Calculated properties

Nb4C3Si MAX phase, Sb_Si, 16.7% Sb / PBEsol / lattice constant a 3.156 Å / lattice constant c 23.10 Å / mean distance from the doped site to its 6 nearest neighbours 2.813 Å / change in volume per atom 1.328 %
Ti2Pb4Sb2O13 (space group Imm2, no. 44), neutral v_Sb, 42-atom cell / PBE / mean outward shift of the defect site's first shell of neighbours 0.440 Å / largest shift of a host atom 0.729 Å